Computed values

The (01-12) surface of Y5Zr3N8 in R-3m was studied in r²SCAN, where its surface energy γ equals 1.32 J m⁻².
Within r²SCAN, a neutral vacancy on the O sublattice (VO) in Ba13Nb14O42 in P-1 (O-rich conditions) is found to have a formation energy of 6.69 eV.
F5K2OSb in P2_1/m was studied in r²SCAN, where its K0 equals 29 GPa.
Si5O(PO4)6 (silicon oxide phosphate) in R-3 was studied in r2SCAN+rVV10, where its computed bandgap energy equals 6.63 eV.
Within r²SCAN, Hf2N7Sc6 in P4_332 is found to have a K0 of 199 GPa.
Within HSE06 with spin-orbit coupling where it matters, over all directions, tetragonal perovskite barium titanate is found to have an effective mass of electrons of 0.68 m0. Experimentally, it has an electron mass of 6.5 m_e.
Within HSE06, Ge6Ir4Te3Se3 in R-3 is found to have a computed bandgap energy of 1.31 eV.
Al4N2O3 in Cc was studied in r²SCAN, where its average volume per atom equals 11.4 Å³/atom.
The (0001) surface of CrSe2 in P-3m1 was studied in r2SCAN+rVV10, where its workfunction equals 6.10 eV.
Cu2InAlS4 in I-4 was studied in r2SCANh, where its magnetic moment equals 0.00 μB per atom.
Within RPBE, the (111) face of Cr23C6-type B6Fe23 is found to have a RPBE-calculated nitrogen adsorption energy ΔE_N* of -1.02 eV.
Al2MoO6 in P4_2/mnm was studied in PBEsol, where its modulus of rigidity equals 126 GPa and its Young's modulus equals 317 GPa.
Within the study of adsorption in HSE06+D4 (starting from r2SCAN's structures), the (100) face of N4YZr3 in Pm-3m is found to have a H* adsorption energy ΔE_ads (hybrid DFT, HSE06+D4) of -0.60 eV, an E_ads of OH (HSE06+D4) of -1.84 eV and a HSE06-D4 adsorption energy of H relative to that of OH of 1.24 eV.
Hf8Li18N18Ti in P-3m1 was studied in r2SCANh, where its magnetic moment equals 0.00 μB per atom.
Within r²SCAN, W2MoN3 in P4mm is found to have a ΔHf of -0.47 eV atom⁻¹.
Bi30PbS8Se40Tc in P1 was studied in r2SCAN+rVV10, where its K0 equals 29 GPa.
Ag2MoO4 (silver molybdate) in Fd-3m was studied in r²SCAN, where its high-frequency dielectric constant ε∞ (r2SCAN) equals 4.81.
H2Hf2N2O in R-3m was studied in r2SCAN+D4, where its ρ_calc equals 9.35 g cm⁻³, its energy above the lowest-energy combination of other phases equals 392 meV per atom and its density of states at the Fermi energy equals 0.13 per eV per atom.
NaSe6Zr3 in P-31m was studied in r²SCAN, where its magnetic moment equals 0.00 μB per atom.
Al2GeO5 in Pnma was studied in r²SCAN, where its modulus of rigidity equals 83 GPa and its Young's modulus equals 213 GPa.
Within HSE06, CdO6PbTe in P321 is found to have a computed bandgap energy of 0.82 eV.
Within DD-r2SCANH with spin-orbit coupling, AgCuS4W in I222 is found to have a computed bandgap energy of 2.63 eV.
Within r2SCAN+rVV10, In6Ir4Rb in P-6m2 is found to have a ρ_calc of 11.24 g cm⁻³, an energy above the lowest-energy combination of other phases of 108 meV per atom, a crystal binding energy relative to isolated atoms of 4.40 eV atom⁻¹ and a density of states at the Fermi energy of 0.45 per eV per atom.
Au5MgSr3 in Pmmn was studied in r²SCAN, where its ρ_calc equals 8.89 g cm⁻³, its energy above the lowest-energy combination of other phases equals 10 meV per atom, its crystal binding energy relative to isolated atoms equals 3.45 eV atom⁻¹ and its density of states at the Fermi energy equals 0.32 per eV per atom.
Cd4ClHS4 in P2_1/m was studied in r2SCAN+rVV10, where its ρ_calc equals 4.30 g cm⁻³, its energy above the lowest-energy combination of other phases equals 31 meV per atom and its crystal binding energy relative to isolated atoms equals 2.88 eV atom⁻¹.
CsNb3O10Sn2 in Pmc2_1 was studied in r²SCAN, where its magnetic moment equals 0.00 μB per atom.
Bi8Mo7S14Se12 in R3 was studied in G0W0 from r2SCAN (with r2SCAN's spin-orbit coupling added), where its computed minimum direct band gap (G0W0+SOC) equals 0.32 eV and its smallest vertical gap minus band gap by single-shot GW including spin-orbit effects equals 0.00 eV.
Within r2SCAN+rVV10, Cs2GaSSe4Ta in P2_1 is found to have an average volume per atom of 31.2 Å³/atom.
AlNi4Si3 in R3 was studied in r²SCAN, where its ΔHf equals -0.48 eV atom⁻¹.
Within r2SCAN+rVV10, CuSTl in Cmcm is found to have a computed lowest direct bandgap of 0.69 eV.
GaHfTe in P4/nmm was studied in PBEsol, where its modulus of rigidity equals 63 GPa and its Young's modulus equals 157 GPa.
Hf3O8Si in I-42m was studied in r²SCAN, where its average volume per atom equals 10.6 Å³/atom.